First-principles data

1. BaCr3(BO3)4 in R32, rhombohedral: r2SCAN+U Bader partial charge averaged over Ba sites 1.62 e, Bader partial charge averaged over Cr sites 2.02 e, Bader partial charge averaged over B sites 2.41 e, Bader partial charge averaged over O sites -1.45 e